Computed values

| formula | symmetry | method | remark | highest zone-center phonon [cm⁻¹] |
|---|---|---|---|---|
| AlInCu2Co2 | P-6m2, No. 187 | PET-OMat-S (machine-learned potential) | without LO-TO splitting | 299 |